Calculated properties

rhombohedral Mg2 N2 Zn1 in R-3m, No. 166 | DFT-r2SCAN | incompressibility 104 GPa
Dy2Fe2Te in P63/mmc | DFT-r2SCAN | incompressibility 86 GPa